First-principles data

zeta-Nb2O5, Ag on the Nb site (AgNb), dopant-favourable growth limit, (Δμ_Ag, Δμ_Nb) = (0, -7.36) eV with respect to the elements / r²SCAN with HSE06 band edges (remark: an unsure finite-size correction; not checked against measurements) / defect formation energy at the valence band maximum (q = +6) -2.15 eV
zinc-blende CdS [F-43m, No. 216], Bi on the S site (BiS), dopant-favourable growth limit, (Δμ_Bi, Δμ_S) = (0, -1.61) eV with respect to the elements / r²SCAN with HSE06 band edges (remark: an unsure finite-size correction; not checked against measurements) / defect formation energy at the valence band maximum (q = +5) -0.13 eV / defect formation energy at the valence band maximum (q = +4) -0.08 eV / defect formation energy at the valence band maximum (q = +3) -0.11 eV
orthorhombic PbZrO3, interstitial N (N_i), at the chemical-potential limit giving the lowest formation energy, Δμ(N) = -1.03 eV (elemental reference) / r²SCAN with HSE06 band edges (remark: a lower state may be missing; an unsure finite-size correction; not checked against measurements) / defect formation energy at the valence band maximum (q = +5) -0.44 eV
anosovite-type Ta3N5, Pd on the Ta site (PdTa), 4c site, 6 N neighbors at an average distance of 2.08 Å, Δμ_Pd = -0.16 eV and Δμ_Ta = -1.68 eV relative to the pure elements / r²SCAN with HSE06 band edges (remark: a lower state may be missing; an unsure finite-size correction; not checked against measurements) / defect formation energy at the valence band maximum (q = -5) 14.74 eV
tetragonal BaTiO3, Cd on the Ba site (CdBa), dopant-favourable growth limit, (Δμ_Cd, Δμ_Ba) = (0, -4.27) eV with respect to the elements / r²SCAN with HSE06 band edges (remark: the perfect host is probably unstable at 0 K; not checked against measurements) / defect formation energy at the valence band maximum (q = +2) -0.21 eV / defect formation energy at the valence band maximum (q = 0) 0.88 eV / E_form (EF at midgap) 0.88 eV
cristobalite-like GeSe2 [I-42d, No. 122], interstitial Ti (Ti_i), at the chemical-potential limit giving the lowest formation energy, Δμ(Ti) = -3.09 eV (elemental reference) / r²SCAN+rVV10 with HSE06 band edges (remark: a lower state may be missing; an unsure finite-size correction; not checked against measurements) / defect formation energy at the valence band maximum (q = +3) 0.17 eV
Pb2ZrTiO6 [R3m], Mn on Zr's site, in the growth that favours it most, with chemical potentials relative to the elements of -4.33 eV for Mn and -9.04 eV for Zr / r²SCAN with HSE06 band edges (remark: not checked against measurements) / defect formation energy at the valence band maximum (q = +3) -0.75 eV / defect formation energy at the valence band maximum (q = +1) -0.11 eV / defect formation energy at the valence band maximum (q = 0) 0.24 eV / defect formation energy at the valence band maximum (q = -1) 2.21 eV / defect formation energy at the valence band maximum (q = -2) 4.43 eV / E_form (EF at midgap) 0.24 eV
tetragonal Zn2SnO4 [P4_122, No. 91], interstitial Cu (Cu_i), at the chemical-potential limit giving the lowest formation energy, Δμ(Cu) = 0 eV (elemental reference) / r²SCAN with HSE06 band edges (remark: a lower state may be missing; not checked against measurements) / defect formation energy at the valence band maximum (q = +2) -2.11 eV / defect formation energy at the valence band maximum (q = +1) -0.35 eV / E_form (EF at midgap) 1.16 eV